First-principles data

## the gas-phase dissociation SnH2Et2 → SnHEt2 + H
r2SCAN-D4//ωB97X-D3(BJ) results
remark: not checked against measurements
energy required to break the bond at T = 0 K: 3.09 eV

## gas-phase dissociation AlH2Et → AlH2 + C2H5
r2SCAN-D4//ωB97X-D3(BJ) results
remark: not checked against measurements
energy required to break the bond at T = 0 K: 2.93 eV

## dissociation of Ir(O)H2 into Ir(O)H and H in the gas phase
r2SCAN-D4//ωB97X-D3(BJ) results
remark: not checked against measurements
energy required to break the bond at T = 0 K: 2.93 eV

## gas-phase dissociation Et2S2 → CH3CH2SSCH2 + CH3, parent molecule: diethyl disulfide
PBE0-D3(BJ)//ωB97X-D3(BJ) results
remark: not checked against measurements
energy required to break the bond at T = 0 K: 3.48 eV

## the gas-phase dissociation InClBr → InBr + Cl
r2SCAN-D4//ωB97X-D3(BJ) results
remark: not checked against measurements
energy required to break the bond at T = 0 K: 2.10 eV

## reaction MoO(OH)2(g) → MoO(OH)(g) + OH(g)
B2GP-PLYP-D3(BJ)//ωB97X-D3(BJ) results
remark: not checked against measurements; a ground state's spin is unsure
energy required to break the bond at T = 0 K: 4.39 eV

## dissociation of CHBr2 into CHBr and Br in the gas phase
PBE0-D3(BJ)//ωB97X-D3(BJ) results
remark: not checked against measurements; a ground state's spin is unsure
energy required to break the bond at T = 0 K: 3.28 eV

## the gas-phase dissociation InCl3(OH2) → InCl3 + H2O
CCSD(T)//ωB97X-D3(BJ) results
remark: not checked against measurements
energy required to break the bond at T = 0 K: 0.80 eV

## gas-phase dissociation Nb(O)Me3 → Nb(O)Me2 + CH3
B2GP-PLYP-D3(BJ)//ωB97X-D3(BJ) results
remark: not checked against measurements
energy required to break the bond at T = 0 K: 3.09 eV

## the gas-phase dissociation GeF2I2 → GeFI2 + F
ωB97M-V//ωB97X-D3(BJ) results
remark: not checked against measurements
energy required to break the bond at T = 0 K: 4.92 eV

## reaction TaF2(OH)(g) → TaF2(g) + OH(g)
B2GP-PLYP-D3(BJ)//ωB97X-D3(BJ) results
remark: not checked against measurements; a ground state's spin is unsure
energy required to break the bond at T = 0 K: 5.64 eV

## dissociation of TaH2F into TaH2 and F in the gas phase
PBE0-D3(BJ)//ωB97X-D3(BJ) results
remark: not checked against measurements; a ground state's spin is unsure
energy required to break the bond at T = 0 K: 6.73 eV

## the gas-phase dissociation GeCl3(NSi2H6) → GeCl2(NSi2H6) + Cl
ωB97M-V//ωB97X-D3(BJ) results
remark: not checked against measurements
energy required to break the bond at T = 0 K: 3.89 eV

## dissociation of MoO2I into MoO2 and I in the gas phase
B2GP-PLYP-D3(BJ)//ωB97X-D3(BJ) results
remark: not checked against measurements
energy required to break the bond at T = 0 K: 3.39 eV

## gas-phase dissociation ZrCpCl → ZrCl + Cp
r2SCAN-D4//ωB97X-D3(BJ) results
remark: not checked against measurements; a ground state's spin is unsure
energy required to break the bond at T = 0 K: 4.75 eV

## gas-phase dissociation AlMe3(SMe2) → AlMe2(SMe2) + CH3
PBE0-D3(BJ)//ωB97X-D3(BJ) results
remark: not checked against measurements
energy required to break the bond at T = 0 K: 3.43 eV

## the gas-phase dissociation Nb(OH)3 → Nb(OH)2 + OH
r2SCAN-D4//ωB97X-D3(BJ) results
remark: not checked against measurements; a ground state's spin is unsure
energy required to break the bond at T = 0 K: 4.23 eV

## dissociation of MoFCl2 into MoFCl and Cl in the gas phase
B2GP-PLYP-D3(BJ)//ωB97X-D3(BJ) results
remark: not checked against measurements
energy required to break the bond at T = 0 K: 4.08 eV

## gas-phase dissociation P(OMe)3 → P(OMe)2 + OCH3
ωB97M-V//ωB97X-D3(BJ) results
remark: not checked against measurements
energy required to break the bond at T = 0 K: 3.94 eV

## gas-phase dissociation SiMe(OSiH3) → SiMe + SiH3O
ωB97M-V//ωB97X-D3(BJ) results
remark: not checked against measurements
energy required to break the bond at T = 0 K: 5.43 eV

## reaction Ni(CO)2(OH2)(g) → Ni(CO)2(g) + H2O(g)
CCSD(T)//ωB97X-D3(BJ) results
remark: not checked against measurements; some of this molecule's thresholds have a large triples correction
energy required to break the bond at T = 0 K: 0.65 eV

## the gas-phase dissociation SiCl2(OMe2) → SiCl(OMe2) + Cl
B2GP-PLYP-D3(BJ)//ωB97X-D3(BJ) results
remark: not checked against measurements
energy required to break the bond at T = 0 K: 4.38 eV

## the gas-phase dissociation CoCl(CO)2 → CoCl(CO) + CO
r2SCAN-D4//ωB97X-D3(BJ) results
remark: not checked against measurements
energy required to break the bond at T = 0 K: 1.25 eV

## dissociation of TaF5(PH3) into TaF4(PH3) and F in the gas phase
ωB97M-V//ωB97X-D3(BJ) results
remark: not checked against measurements
energy required to break the bond at T = 0 K: 6.14 eV

## dissociation of SiH(CF3) into Si(CF3) and H in the gas phase
B2GP-PLYP-D3(BJ)//ωB97X-D3(BJ) results
remark: not checked against measurements
energy required to break the bond at T = 0 K: 3.17 eV

## gas-phase dissociation BMe3 → BMe2 + CH3
ωB97M-V//ωB97X-D3(BJ) results
remark: not checked against measurements
energy required to break the bond at T = 0 K: 4.48 eV

## dissociation of SnF4 into SnF3 and F in the gas phase
r2SCAN-D4//ωB97X-D3(BJ) results
remark: not checked against measurements
energy required to break the bond at T = 0 K: 4.46 eV

## gas-phase dissociation MoCpBr2 → MoBr2 + Cp
PBE0-D3(BJ)//ωB97X-D3(BJ) results
remark: not checked against measurements
energy required to break the bond at T = 0 K: 3.80 eV

## the gas-phase dissociation GaH2I → GaHI + H
ωB97M-V//ωB97X-D3(BJ) results
remark: not checked against measurements
energy required to break the bond at T = 0 K: 3.24 eV

## gas-phase dissociation Ru(allyl)I(CO) → Ru(allyl)I + CO
B2GP-PLYP-D3(BJ)//ωB97X-D3(BJ) results
remark: not checked against measurements
energy required to break the bond at T = 0 K: 2.42 eV

## dissociation of SiBrI into SiI and Br in the gas phase
CCSD(T)//ωB97X-D3(BJ) results
remark: not checked against measurements
energy required to break the bond at T = 0 K: 3.53 eV

## gas-phase dissociation GeMeCl → GeCl + CH3
PBE0-D3(BJ)//ωB97X-D3(BJ) results
remark: not checked against measurements
energy required to break the bond at T = 0 K: 2.66 eV